Simulation summary

Within optB88-vdW, the Zr(Y) defect in Ge2 Ni1 Y1 Zn1 [I-4m2, #119] (1 out of 5) is found to have an electronic DOS in a window of about ±0.4 eV centered on the Fermi energy of 0.261 states/eV per atom.